At the r2SCAN level, a (10-10)-oriented surface of rhombohedral Zr3O2 (R-3c, No. 167) shows a surface energy of 1.9 J/m².

At the r²SCAN+rVV10 level, a (021)-oriented surface of monoclinic Cs12(HF)(SH)6(SeH)4Te (Pm, No. 6) shows a surface energy of 0.3 J/m².

At the r2SCAN level, the (111) surface of LiLa4Cu3O4Se4 (P-42m) shows a surface energy of 0.8 J/m².

At the r²SCAN+rVV10 level, a (102)-oriented surface of chalcopyrite ZnSiN2 shows a surface energy of 2.7 J/m².

According to r2SCAN, a (100)-oriented surface of monoclinic Zr8O2N3 (C2/m, No. 12) has a surface energy of 1.8 J/m².

According to r²SCAN+rVV10, a (12-30)-oriented surface of hexagonal Hf3Te4 (P63/m, No. 176) (remark: perhaps lowered by a distortion) has a surface energy of 0.8 J/m².

At the r2SCAN level, a (0001)-oriented surface of CdGeO3 ilmenite (R-3, No. 148) shows a surface energy of 0.7 J/m².

According to r2SCAN, a (10-1)-oriented surface of monoclinic ordered RuGe0.5Si0.5 (P21, No. 4) has a surface energy of 2.0 J/m².

According to r2SCAN, a (100)-oriented surface of monoclinic AlV3O9 (C2/c, No. 15) has a surface energy of 0.7 J/m².

According to r2SCAN, a (110)-oriented surface of orthorhombic Ca2Bi2O7 (Pnma, No. 62) has a surface energy of 0.8 J/m².

According to r2SCAN, the (213) surface of CuSiP2 (I-42d) has a surface energy of 0.9 J/m².

According to r2SCAN, the (110) surface of B2 HfNi (Pm-3m) (no spin) has a surface energy of 1.7 J/m².